Computed values

[PBE0-D3(BJ)/SMD//B3LYP-D4 with 12 explicit outer waters] the aqueous equilibrium [Pt(C2H3O2)(H2O)3]⁺ + C2H3O2⁻ ⇌ [Pt(C2H3O2)2(H2O)2] + H2O, ligand, in any protonation state: acetate (remark: the same calculation in ωB97M-V/SMD missed its lab check; the method's mean absolute error on like measurements is 3.3 log units): log10 of the binding constant at 25 °C = 3.3
[DD-PBE0 on HSE06 geometries] A-type La2O3, vacancy-Zr pair (V_O–Zr_La), charge -2, spin 3/2, on the O site with 4 La at a mean 2.39 Å, about C3v symmetry, nucleus: O with 4 La at 2.35 to 2.43 Å, 2.39 Å from the atom with the most spin, mean of 6 alike: isotropic ¹⁷O hyperfine coupling a = -0.48 MHz, axial ¹⁷O hyperfine coupling b (A∥ = a + 2b) = -0.65 MHz, quadrupole coupling eQVzz/h of ¹⁷O = 0.59 MHz, net spin on the atom (in its Voronoi cell) = 0.047 electrons
[r²SCAN] amorphous multicomponent oxide with In, Ga and Zn cations in a mole ratio of 3:2:1, O atom (neighbours Ga at 1.78 Å (which has 4 O), In at 2.12 Å (5 O), In at 2.12 Å (6 O); 2.34 Å from the defect) at interstitial H (charge -1; as H on metal; nearest metals Ga at 1.6 Å, In at 2.3 Å, Zn at 2.7 Å, In at 2.8 Å and In at 3.3 Å) (remark: not checked against measurements; a learned potential made the glass; usually not the lowest form at this charge; without the cell's charged background, about 0.2 eV higher per unit of positive charge; with the core hole its sign may differ): initial-state O 1s binding-energy shift (relative to its element's mean in the defect-free film) = 0.07 eV, initial-state O 1s binding-energy shift (relative to the same atom without the defect) = -0.29 eV
[RPBE//rev-vdW-DF2] the reaction Si3H8* → SiH3SiH2SiH2* + H* on Ru/Si-terminated CsCl-type RuSi(110) precovered with 6.2 CO per nm², 0.97 nm² cell: reverse activation barrier from the separately adsorbed products = 0.93 eV, energy of the transition state relative to the gas-phase reactant = 0.86 eV, energy of the transition state less that on the clean surface, both relative to the gas = 2.44 eV
[r2SCAN+rVV10] Si0.5Ge0.5(100)-2×1 capped with one Cl per dimer atom, etch step (*Ge)2(*GeCl)SiCl + Cl(g) → (*Ge)2SiCl2 + *GeCl• (Cl• breaking the Si-Ge dimer bond, from the Si side), bonded neighbors of one Si in the initial state: Cl (2.04 Å), Ge (2.38 Å), Ge (2.39 Å), Ge (2.46 Å), lateral cell area 1.22 nm² (remark: this method missed its lab check on barriers; its electronic state is in doubt; one random arrangement of the alloy; semilocal DFT tends to lower or remove radicals' barriers; without the halogen atom's spin-orbit coupling): transition-state energy (relative to the separated reactants) = -1.60 eV
[rev-vdW-DF2//r2SCAN+rVV10] bare GaP(110), reaction GaCl3(g) → GaCl2* + Cl* (dissociative adsorption; GaCl2 goes to the P atom and Cl to the Ga atom) at two bonded surface atoms (bare Ga and bare P), 1.25 nm² supercell (remark: r2SCAN+rVV10 missed its lab check on barriers): activation barrier (from the adsorbed state) = 0.75 eV, transition-state energy (relative to the separated reactants) = -1.51 eV, reverse barrier = 0.18 eV, overall barrier (largest rise from any state to a later one) = 0.75 eV
[transition-state theory on HSE06-D3(BJ)//r2SCAN+rVV10 with a ωB97M-V cluster correction] (101) surface of α-cristobalite SiO2 with a single-silanol density of 4.9 nm⁻², etch step (*CH2)SiF(CH3)2 + HF(g) + H2O(g) → *CH3 + H2O(g) + SiF2(CH3)2(g) (HF breaking the last Si-C back bond, with H2O as the proton's relay), 1.63 nm² surface cell (remark: r2SCAN+rVV10 missed its lab check on barriers): log10 of the rate constant of crossing the barrier in s⁻¹ (from the adsorbed state, 25 °C) = -21.1, log10 of the rate constant of crossing the barrier in s⁻¹ (from the adsorbed state, 250 °C) = -6.8, log10 of the rate constant of crossing the barrier in s⁻¹ (from the adsorbed state, 600 °C) = 0.8
[r²SCAN] hexagonal GaN, N-B pair (N_i–B_Ga), charge +3, Cs symmetry, local vibrational mode: the 5th highest of 13, mostly of atoms other than the defect's N and B: harmonic wavenumber = 848 cm-1, harmonic wavenumber (¹⁵N in place of ¹⁴N at the defect's N) = 846 cm-1
[rev-vdW-DF2] IrCl(CO)3 on Ir(111) with 5.8 preadsorbed NH per nm², surface cell area 1.03 nm² (remark: a bond is so stretched that an adsorbate may be little more than its pieces; the layer rearranges into a higher form than its reference, and a lower one may exist): net Bader charge on the adsorbate = -0.58 e, work function change on adsorption = 1.07 eV, highest harmonic wavenumber of the adsorbate = 1995 cm-1
[r2SCAN-D4//ωB97X-D3(BJ)] ligand redistribution HfF4(g) + In(CH3)3(g) → Hf(CH3)F3(g) + In(CH3)2F(g) (remark: not checked against measurements): reaction enthalpy at 298 K = 89.5 kJ/mol
[r2SCAN + T-matrix and Boltzmann transport] 4H-SiC [P63mc], Pt interstitial defect (Pt_i), 4H structure with 1e20 cm⁻³ charge-neutral defects (remark: this method missed its lab check): mean phonon-defect scattering rate from the force-constant change alone (2 THz) = 1.1 ns⁻¹, mean phonon-defect scattering rate from the force-constant change alone (3 THz) = 9.2 ns⁻¹, mean phonon-defect scattering rate from the force-constant change alone (4 THz) = 69 ns⁻¹, mean phonon-defect scattering rate from the force-constant change alone (6 THz) = 170 ns⁻¹, mean phonon-defect scattering rate from the force-constant change alone (8 THz) = 160 ns⁻¹, mean phonon-defect scattering rate from the force-constant change alone (12 THz) = 140 ns⁻¹
[r²SCAN] amorphous multicomponent oxide with In, Ga and Zn cations in a mole ratio of 2:3:1, In atom (bonded to 6 O; 2.94 Å from the defect) at an O vacancy with one H 4.2 Å away (charge -1; as H on metal; the missing O was bonded to 2 In and 2 Ga; the metals nearest to the vacant site are In at 1.6 Å, Zn at 1.8 Å, Ga at 1.9 Å, Ga at 3.1 Å and Ga at 3.6 Å) (remark: not checked against measurements; a learned potential made the glass; it may ionize in a larger cell; metals trap two of the electrons, and in HSE06 such forms are almost never as stable as charge +1; without the cell's charged background, about 0.2 eV higher per unit of positive charge; with the core hole its sign may differ): initial-state In 1s binding-energy shift (relative to its element's mean in the defect-free film) = -0.03 eV, initial-state In 1s binding-energy shift (relative to the same atom without the defect) = 0.04 eV
[CCSD(T)//ωB97X-D3(BJ)] gas-phase dissociative electron attachment e⁻ + Zr(NMe2)(OH)3 → Zr(NMe2)(OH)2⁻ + OH (remark: not checked against measurements): thermochemical threshold energy at 0 K = 4.99 eV
[r2SCAN-D4//ωB97X-D3(BJ)] reaction of YCl3 with HCOOH to form Y(HCOO)Cl2 and HCl in the gas phase (remark: the same calculation in ωB97M-V missed its lab check on transition metals' reaction enthalpies): reaction enthalpy at 298 K = -50.6 kJ/mol
[ωB97X-D3(BJ)] reactant complex (RC) of AlH(CH3)2 + CH3C(O)OH → AlH(CH3C(O)O)(CH3) + CH4, a gas-phase protolysis, multiplicity = 1: H-C distance (bond that the reaction forms) = 1.95 Å, H-C Mayer bond order (bond that the reaction forms) = 0.13
[r²SCAN] amorphous InZnO_x (In/Zn = 2/1), Zn atom (bonded to 4 O; 3.84 Å from the defect) at interstitial H (charge +1; as a hydroxyl; nearest metals Zn at 2.4 Å, In at 2.5 Å, Zn at 2.5 Å, In at 2.9 Å and Zn at 3.1 Å) (remark: such values missed their lab check; a learned potential made the glass): quadrupole coupling C_Q of ⁶⁷Zn = 35.1 MHz, field-gradient asymmetry η = 0.41